{"compound": "CdGa15As15Po", "space_group": "Cm", "method": "HSEsol", "mass per unit volume [g/cm^3]": 5.61, "decomposition energy (negative if stable) [meV/atom]": 53}
{"compound": "Cu₁₁S₉", "space_group": "R3m, #160", "method": "r2SCAN", "mass per unit volume [g/cm^3]": 5.03, "decomposition energy (negative if stable) [meV/atom]": 32, "cohesive energy Ec [eV atom⁻¹]": 3.71, "density of states at the Fermi energy [per eV per atom]": 0.36}